PBEsol gives CuBO2 (space group C2/m, monoclinic) a mean Cu-site bond distance (CN = 2) of 1.877 Å.